[LDA] parallel bilayer of Sb2Te3 midway between AbCaB CaBcA and AbCaB AbCaB stacking, sites lettered from the bottom, anions in capitals (remark: not checked against measurements): energy relative to AbCaB CaBcA stacking = 82.49 meV per unit cell, d_int (distance between the layers' facing atomic planes) = 2.908 Å